Pt₂TiO₆ (platinum titanium oxide) (space group Pnnm, No. 58) by r2SCAN+U => magnetic moment per atom 0.00 μB/atom